DFT results

## rhombohedral C1 N1 Ti1 Zr1 in R3m, rhombohedral, cell parameters taken from HfZrCN
rev-vdW-DF2 results
computed energy gap: 0.00 eV

## tetragonal Al2 Bi1 In1 P2 in I-4m2, tetragonal
PBEsol+D3(BJ) results
computed minimum vertical band gap: 0.369 eV

## rhombohedral Cd3 Mg2 S1 Se4 in R3m, rhombohedral, (0001) in-plane biaxial strain of -0.75%
HSE06 results
computed minimum vertical band gap: 2.018 eV

## W2Ta2Si7Ge in I4mm
PET-MAD-S 1.6 (machine-learned potential) results
elastic modulus C44: 180.7 GPa
Poisson's ratio νH in the Hill approximation: 0.163
polycrystalline longitudinal sound velocity: 6.204 km/s
polycrystalline transverse sound velocity: 3.937 km/s
Debye temperature ΘD from the average sound velocity: 535.2 K

## orthorhombic Bi2 Nb1 Ta1 in Pmm2, orthorhombic
PET-MAD-S 1.6 (machine-learned potential) results
mean atomic volume: 22.9 Å³ per atom

## monoclinic Al2 As1 P1 in P21/m, monoclinic
GAM results
formation energy: 0.33 eV/atom

## Sc2ZnO4 in R3m
PBEsol results
compression modulus: 163 GPa

## monoclinic Hf1 Se2 Sn1 Te2 in C2/m, monoclinic, (100) in-plane biaxial strain of +2%
LDA results
density of states within about 0.2 eV of the Fermi energy: 0.462 states/eV per atom